Calculated properties

According to PBE, CaCu5-type LaNi5 ((0001) plane strained biaxially by -1.6%) has an average DOS within approximately ±0.2 eV of the Fermi level of 0.946 states/eV per atom, a spin polarisation in the vicinity of the Fermi level of -29.96 % and a highest spin moment of any atom of 0.320 μ_B.